Simulation summary

compound & symmetry & method & remark & E_form [eV atom⁻¹] \\
\hline
BiFr3 & No. 194 & mBEEF & doubtful: it includes the strain energy of another functional's geometry & -0.3 \\
Ca2BaNP & No. 123 & r2SCAN meta-GGA & - & -1.0 \\
Ni5PdFe2 & No. 47 & GGA-PBEsol & - & -0.1 \\
FeCaSb2O6 & No. 146 & DFT-LDA & - & -1.8 \\
CaNS3 & No. 148 & rev-vdW-DF2 & - & -0.6 \\
PdNb & No. 10 & r2SCAN meta-GGA & - & -0.3 \\
Sb2B3N3P2 & No. 160 & MS0 & doubtful: it includes the strain energy of another functional's geometry & 0.2 \\
PtRh7 & No. 42 & PET-OMat-S (machine-learned potential) & - & 0.0 \\
Ta2Mg2O7 & No. 12 & SOGGA & doubtful: it includes the strain energy of another functional's geometry & -2.8 \\
AlIn3P3As & No. 156 & r2SCAN meta-GGA & - & -0.4 \\
HfNbSe3Te & Pm & HSE06 hybrid DFT & doubtful: it includes the strain energy of another functional's geometry & -1.1 \\
Co2MoCrTi4 & No. 123 & MS-B86bl & - & -0.2 \\